Computed values

Q: What does GGA-PBEsol give for NiAs-type NiBi?
A: The magnetization M is 0.00 μB per atom.

Q: What does HSE06 give for O3-NaScO2?
A: The magnetization M is 0.00 μB per atom.

Task: estimate the r²SCAN result for rhombohedral Ba2YBiO6 (space group No. 148).
Answer: magnetization M 0.00 μB per atom

Q: What does GGA-PBEsol give for CaAl2O4 (space group P21/c)?
A: The magnetization M is 0.00 μB per atom.

Task: estimate the PBE0 result for hexagonal ScGaO3 (space group No. 185).
Answer: magnetization M 0.00 μB per atom

Q: What does r2SCAN+rVV10 give for tetragonal LiMg2InTe4 (space group No. 121)?
A: The magnetization M is 0.00 μB per atom.

Q: What does r2SCAN+rVV10 give for Ag5SbS4 (space group Cmc21)?
A: The magnetization M is 0.00 μB per atom.

Q: What does optB86b-vdW give for 1T-PdSe2?
A: The magnetization M is 0.00 μB per atom.

Task: estimate the r2SCAN+U result for monoclinic Ag2CuMnO4 (space group No. 10).
Answer: magnetization M 0.00 μB per atom

Q: What does r²SCAN give for tetragonal Fe4AlSi3 (space group No. 123)?
A: The magnetization M is 0.00 μB per atom.

Q: What does r²SCAN give for orthorhombic Al2SiTe (space group No. 33)?
A: The magnetization M is 0.00 μB per atom.

Q: What does r²SCAN give for monoclinic Ga2Al4O9 (space group No. 12)?
A: The magnetization M is 0.00 μB per atom.

Q: What does r²SCAN give for tetragonal Cu3Ag2 (space group No. 129)?
A: The magnetization M is 0.00 μB per atom.

Q: What does r²SCAN give for TaNb2C2 (space group C2/c)?
A: The magnetization M is 0.00 μB per atom.

Task: estimate the r2SCAN+rVV10 result for Hg5TeS4 (space group P3m1).
Answer: magnetization M 0.00 μB per atom

Q: What does optB86b-vdW give for rhombohedral Pt4Ag (space group No. 166)?
A: The magnetization M is 0.00 μB per atom.

Q: What does HSE06 give for tetragonal ordered ZnTe0.25Se0.5S0.25 (space group No. 121)?
A: The magnetization M is 0.00 μB per atom.

Q: What does r2SCAN+rVV10 give for AgAuTe4 (space group P2/c)?
A: The magnetization M is 0.00 μB per atom.

Q: What does r2SCAN+rVV10 give for orthorhombic LiCaAs (space group No. 62)?
A: The magnetization M is 0.00 μB per atom.

Task: estimate the r2SCAN+U+rVV10 result for tetragonal MoO(PO4) (space group No. 85) (remark: the magnetic order is undecided).
Answer: magnetization M 0.14 μB per atom

Task: estimate the r2SCAN+rVV10 result for rhombohedral NaBS2 (space group No. 167).
Answer: magnetization M 0.00 μB per atom

Q: What does r²SCAN give for hexagonal Mo2Ni3P (space group No. 194) (remark: the magnetic order is undecided)?
A: The magnetization M is 0.21 μB per atom.

Q: What does r²SCAN give for cubic Ni2Zn3Ge (space group No. 227)?
A: The magnetization M is 0.00 μB per atom.

Task: estimate the HSE06 result for rhombohedral Mo2O3 (space group No. 167).
Answer: magnetization M 0.00 μB per atom

Task: estimate the r2SCAN+rVV10 result for tetragonal NaInTe2 (space group No. 122).
Answer: magnetization M 0.00 μB per atom

Q: What does r2SCAN+U give for monoclinic CrNbO4 (space group No. 12)?
A: The magnetization M is 0.00 μB per atom.

Task: estimate the r²SCAN result for Ti3MoNi (space group R3m).
Answer: magnetization M 0.00 μB per atom

Q: What does r²SCAN give for orthorhombic CaRh2B2 (space group No. 70)?
A: The magnetization M is 0.00 μB per atom.

Task: estimate the r2SCAN+rVV10 result for trigonal Sr2MgH6 (space group No. 164).
Answer: magnetization M 0.00 μB per atom

Task: estimate the r²SCAN result for tetragonal MnFeGa2 (space group No. 123).
Answer: magnetization M 0.00 μB per atom

Task: estimate the r²SCAN result for tetragonal Zr2Co2In (space group No. 127).
Answer: magnetization M 0.00 μB per atom

Task: estimate the HSEsol result for hexagonal In2AlN3 (space group No. 186).
Answer: magnetization M 0.00 μB per atom